Q: What does DFT (r2SCAN) give for Al2ZnS4 (space group I-4, tetragonal)?
A: The bulk modulus is 51.5 GPa.

Task: estimate the r2SCAN+rVV10 result for Sr3Sb2Te2S4 (space group R-3m, rhombohedral).
Answer: bulk modulus 37.9 GPa

Q: What does DFT (r2SCAN) give for Ca2Sr (space group I4/mmm, tetragonal)?
A: The bulk modulus is 15.2 GPa.

Q: What does DFT (r2SCAN) give for Ni9NbSc2 (space group P4/mmm, tetragonal)?
A: The bulk modulus is 181 GPa.

Q: What does DFT (r2SCAN) give for PbTi4P6O24 (space group R-3, rhombohedral)?
A: The bulk modulus is 63.9 GPa.

Q: What does DFT (r2SCAN) give for Tm2Si2O7 (space group C2/m)?
A: The bulk modulus is 156 GPa.

Q: What does DFT (r2SCAN) give for HfGe(BO3)2 (space group R-3)?
A: The bulk modulus is 122 GPa.

Task: estimate the DFT (r2SCAN) result for Ba3Sr3Ag2In (space group P-62m).
Answer: bulk modulus 18.7 GPa

Q: What does r2SCAN+rVV10 give for Bi2SnS4 (space group Pnma)?
A: The bulk modulus is 33.9 GPa.

Q: What does DFT (r2SCAN) give for Au6Ni (space group C2/m, monoclinic)?
A: The bulk modulus is 132 GPa.

Q: What does DFT (r2SCAN) give for La2Rh3Sn5 (space group Ibam)?
A: The bulk modulus is 101 GPa.

Task: estimate the DFT (r2SCAN) result for titanite-type NaTiO5P.
Answer: bulk modulus 91.7 GPa

Q: What does DFT (r2SCAN) give for Y3Sb5O12 (space group I-43m)?
A: The bulk modulus is 71.9 GPa.

Q: What does DFT (r2SCAN) give for Sc2Mg2InGa (space group P-6m2)?
A: The bulk modulus is 65.1 GPa.

Q: What does DFT (r2SCAN) give for Zn2La3Sr (space group P4/mmm, tetragonal)?
A: The bulk modulus is 29.2 GPa.

Q: What does DFT (r2SCAN) give for CuCoZr4 (space group P4/mcc, tetragonal)?
A: The bulk modulus is 110 GPa.